r²SCAN run on CoRh4Zn2Ge (P4/mmm, tetragonal) finished: interband ε2 (0.5 eV) = 29, interband ε2 (0.75 eV) = 26, interband ε2 (1 eV) = 38, interband ε2 (1.25 eV) = 31, interband ε2 (1.5 eV) = 26, interband ε2 (2 eV) = 25
r²SCAN run on Zr6RuIn (R-3, rhombohedral) finished: interband ε2 (3 eV) = 16, interband ε2 (5 eV) = 9.2
r²SCAN run on CaRhPtSi2 (I-4m2) finished: interband ε2 (0.5 eV) = 39, interband ε2 (0.75 eV) = 42, interband ε2 (1 eV) = 37, interband ε2 (1.25 eV) = 23, interband ε2 (1.5 eV) = 21, interband ε2 (2 eV) = 14
r²SCAN run on BaMgIrAl2 (P4/mmm, tetragonal) finished: interband ε2 (0.5 eV) = 7.4, interband ε2 (0.75 eV) = 7.7, interband ε2 (1 eV) = 6.7, interband ε2 (1.25 eV) = 7.1, interband ε2 (1.5 eV) = 8.0, interband ε2 (2 eV) = 13
r²SCAN run on Sr2YScS4 (P2/m, monoclinic) finished: interband ε2 (0.5 eV) = 3.1, interband ε2 (0.75 eV) = 2.4, interband ε2 (1 eV) = 7.7, interband ε2 (1.25 eV) = 4.3, interband ε2 (1.5 eV) = 2.8, interband ε2 (2 eV) = 1.6
r²SCAN run on TiPd8Zn2 (C2/m) finished: interband ε2 (3 eV) = 14, interband ε2 (5 eV) = 5.6
r²SCAN run on ScPd2Ge (Cmcm, orthorhombic) finished: interband ε2 (3 eV) = 14, interband ε2 (5 eV) = 8.3
r²SCAN run on Mn2ZrAl (Fm-3m, cubic) finished: interband ε2 (3 eV) = 11, interband ε2 (5 eV) = 8.4
r²SCAN run on RhNb3Te6 (P6322, hexagonal) finished: interband ε2 (3 eV) = 15, interband ε2 (5 eV) = 9.9
r²SCAN run on YRu4P2 (P42/mnm) finished: interband ε2 (0.5 eV) = 61, interband ε2 (0.75 eV) = 45, interband ε2 (1 eV) = 38, interband ε2 (1.25 eV) = 34, interband ε2 (1.5 eV) = 33, interband ε2 (2 eV) = 34
r²SCAN run on Ta4WRh (P4/mmm) finished: interband ε2 (0.5 eV) = 63, interband ε2 (0.75 eV) = 61, interband ε2 (1 eV) = 46, interband ε2 (1.25 eV) = 43, interband ε2 (1.5 eV) = 35, interband ε2 (2 eV) = 26
r²SCAN run on BaPt5Au7 (Imm2) finished: interband ε2 (0.5 eV) = 92, interband ε2 (0.75 eV) = 48, interband ε2 (1 eV) = 36, interband ε2 (1.25 eV) = 29, interband ε2 (1.5 eV) = 22, interband ε2 (2 eV) = 16